DFT results

Within LDA, neutral nitrogen in an interstitial position in tetragonal cesium superoxide (calculated in a cell of 24 atoms) is found to have a density of states within about 0.4 eV of the Fermi energy of 1.222 states/eV per atom.

Neutral selenium on the palladium site (site 2 of 3) in Pd3AgSe6 (space group R3) (calculated in a cell of 40 atoms) was studied in r²SCAN, where its density of states within about 0.4 eV of the Fermi energy equals 0.460 states/eV per atom.

Cu4Co2SiGeO10 (space group Cm) was studied in PET-OMat-S (machine-learned potential), where its mean atomic volume equals 12.0 Å³ per atom.

BiSb7O14 (space group P1) was studied in r²SCAN, where its mean atomic volume equals 14.8 Å³ per atom.

Within GGA-PBEsol, the La3MnGa3Ge2 (10-10) surface (space group P-62m) (6.2 Å slab) (remark: not the ground state) is found to have a surface energy γ of 1.09 J/m².

Within N12-SX, a two-dimensional (2D) nanosheet of HfTe5 (hafnium pentatelluride) (space group Cm) (2 layers thick) is found to have a VBM depth below vacuum of 4.73 eV.

the In6P5As (100) surface (space group C2) (6.3 Å slab) was studied in GGA-PBEsol, where its E_vac − E_CBM equals 4.67 eV.

Within HSE, a thin (10-10)-oriented layer of TiNbNi2Zn2 (approximately 15 Å thick, with Pt on the outermost Ni sites) is found to have a theoretical electronic band gap of 0.00 eV.

Within WC, the FePt2Zn (110) surface (space group P4/mmm) (3.9 Å slab) (remark: doubtful: it includes the strain energy of another functional's geometry) is found to have a surface energy γ of 2.25 J/m².

Substitutional germanium on the oxygen site (site 4 of 5) in α-strontium metasilicate (space group C2/c) (site fraction 1/18) was studied in HSE, where its length of lattice vector a equals 13.04 Å, its cell length b equals 7.285 Å, its cell length c equals 11.25 Å, its average nearest-neighbor distance at the doped site equals 2.305 Å and its relative variation of the volume per atom equals 7.849 %.

Within HSE, the Ag2CdGeS4 (100) surface (space group I-42m) (13.9 Å slab) is found to have a surface energy γ of 0.62 J/m².

A two-dimensional (2D) nanosheet of SnGeSe2 (space group P2_1/c) (2 layers thick) was studied in HSE, where its theoretical smallest direct gap equals 1.835 eV.